Simulation summary

Q: What does r2SCAN give for brittle cleavage parallel to the (100) crystallographic plane of nickel monosilicide (NiSi) (space group Pnma) (MnP-type structure, axes b < a < c, cut between atomic planes 0.87 Å apart, with Ni outermost on one side and Si on the other)?
A: The density of broken bonds is 53.7 per nm² and the longitudinal elastic stiffness along the plane's normal is 309 GPa.